Calculated properties

* manganese gallate in C2/m, (010) surface plane, 6.0 Å film: HISS (remark: not the ground state) ionization energy 6.45 eV